crystal & space group & functional & result \\
\hline
Y$_{3}$Pt$_{2}$Ge$_{3}$ & Cmcm & r2SCAN & bare plasma frequency ω$_{pl}$ 2.85 eV; root mean square (RMS) electron velocity on the Fermi surface 5.27 ×10⁵ m/s; ρ·λ 33.4 ×10⁻¹⁶ Ω m²; plasma frequency along the direction where it is lowest 2.14 eV; largest intraband plasma frequency 3.46 eV; product of bulk resistivity and mean free path (ρ$_{0λ}$) along the optimal axis 24.3 ×10⁻¹⁶ Ω m² \\
HfGa$_{2}$Al & I$\bar{4}$m2 & r2SCAN & interband ε$_{2}$ at 0.5 eV 19; interband ε$_{2}$ at 0.75 eV 13; interband ε$_{2}$ at 1 eV 13; interband ε$_{2}$ at 1.25 eV 11; interband ε$_{2}$ at 1.5 eV 15; interband ε$_{2}$ at 2 eV 18 \\
YRhPtAu & Pmmm & r2SCAN & DOS at the Fermi level (SOC included) 0.63 per eV per atom \\
K2BaBe2F8 & R-3m & r2SCAN & valence-band separation E$_{v1}$ − E$_{v2}$ 0.00 eV \\
Y$_{2}$Ni$_{2}$Ga & Immm & r2SCAN & elastic constant C$_{11}$ 166 GPa; elastic constant C$_{12}$ 71.9 GPa; elastic constant C$_{13}$ 82.2 GPa; elastic constant C$_{22}$ 157 GPa; elastic constant C$_{23}$ 65.3 GPa; elastic constant C$_{33}$ 133 GPa \\
NiSnSb & Pmn21 & r2SCAN & elastic constant C$_{44}$ 74.9 GPa; elastic constant C$_{55}$ 35.0 GPa; elastic constant C$_{66}$ 67.0 GPa \\
ordered HfPdAuIn$_{0.5}$Al$_{0.5}$ & P$\bar{4}$m2 & r2SCAN & bare conduction-electron plasma energy E$_{p}$ 4.88 eV; lowest bare plasma energy over all polarisations 4.63 eV; energy of the lowest-lying plasmon 13.18 eV; plasmonic quality factor −ε$_{1}$/ε$_{2}$ at 633 nm 0.22; solar-weighted absorptance of an optically thick sample 45 %; daylight transmission at 10 nm thickness 37 % \\
Mn2Pd5Cu & I4/mmm & r2SCAN & bulk modulus K 161 GPa \\
Fr₂AgInCl₆ & Fm-3m, No. 225 & HSE06 & calculated electronic band gap 2.4 eV \\
MoRu$_{3}$ & Imm2 & r2SCAN & volume per atom 14 A^3/atom \\
CoMn$_{2}$(PO$_{4}$)$_{3}$ & P$\bar{1}$ & r2SCAN+U & elastic constant C$_{44}$ 61.6 GPa; elastic constant C$_{55}$ 63.2 GPa; elastic constant C$_{66}$ 47.1 GPa; elastic constant C$_{14}$ -1.2 GPa; elastic constant C$_{15}$ 8.3 GPa; elastic constant C$_{16}$ 8.9 GPa \\
C$_{5}$H$_{9}$N$_{3}$ & P2$_{1}$2$_{1}$2$_{1}$ & r2SCAN+rVV10 & minimum H–N interatomic distance 1.01 angstrom; minimum C–H interatomic distance 1.08 angstrom; minimum C–N interatomic distance 1.32 angstrom \\
K$_{2}$ScUSe$_{4}$ & P2/m & HSE06 & calculated electronic band gap 0.7 eV \\
Ag$_{2}$AuAl & I4/mmm & r2SCAN & small-sphere absorption in water over the 400–700 nm range 17 μm²/μm³; small-sphere absorption in water over the 700–1350 nm range 2.4 μm²/μm³ \\
RbBa$_{2}$Cr$_{2}$Cl$_{11}$ & I4/mmm & r2SCAN+U+rVV10 & splitting between the top valence band and the next same-spin band 0.00 eV \\
MgAg5Zn2Ga & Cmc21 & r2SCAN & bare plasma frequency ω$_{pl}$ 6.05 eV; root mean square (RMS) electron velocity on the Fermi surface 9.03 ×10⁵ m/s; ρ·λ 13.3 ×10⁻¹⁶ Ω m²; plasma frequency along the direction where it is lowest 5.78 eV; largest intraband plasma frequency 6.44 eV; product of bulk resistivity and mean free path (ρ$_{0λ}$) along the optimal axis 12.0 ×10⁻¹⁶ Ω m² \\
Fr$_{2}$MgFe(CN)$_{6}$ & Fm$\bar{3}$m & r2SCAN shifted to the HSE06 gap & direct absorption onset at α = 10 μm⁻¹ 6.17 eV; α$_{dir}$(589 nm) 0.00 per μm; η$_{max}$ of an ideal 0.5 μm thick solar cell (direct transitions only) 0.0 % \\
La$_{2}$Au$_{5}$Al$_{8}$Si$_{2}$ & Cmmm & r2SCAN & shortest Si–Si bond length 2.45 angstrom; minimum Au–Si interatomic distance 2.49 angstrom; minimum Au–Al interatomic distance 2.59 angstrom; minimum La–Si interatomic distance 3.21 angstrom \\
Sr$_{6}$MgGa$_{2}$ & Immm & r2SCAN & magnetic moment per atom 0.1 μB per atom \\
KOH·4H$_{2}$O & P2$_{1}$/c & r2SCAN+rVV10 & energy above the ground-state hull 0.0 meV/atom; energy of cohesion 3.60 eV per atom; mass density 1.62 g/cc \\
C6H15BaO13P3 & P-1 & r2SCAN+rVV10 & elastic constant C$_{24}$ -10.4 GPa; elastic constant C$_{25}$ -0.4 GPa; elastic constant C$_{26}$ -8.6 GPa; elastic constant C$_{34}$ -3.1 GPa; elastic constant C$_{35}$ -3.5 GPa; elastic constant C$_{36}$ -2.2 GPa \\
C$_{10}$H$_{24}$N$_{2}$O$_{2}$ & P2$_{1}$ & r2SCAN+rVV10 shifted to the HSE06 gap & refractive index at 589 nm in a direction 7° from the a axis 1.58; refractive index approximately perpendicular to (001) at a wavelength of 589 nm 1.60; index of refraction along b at a wavelength of 589 nm 1.61 \\
serpentine Ni$_{3}$Ge$_{2}$O$_{5}$(OH)$_{4}$ & P31m & r2SCAN+U+rVV10 & m$_{n}$* parallel to the (001) plane 0.41 m_e; m$_{e}$*[001] 0.65 m_e \\
Sc$_{2}$MgZrN & P4/mmm & r2SCAN & electronic DOS at the Fermi energy 0.41 per eV per atom \\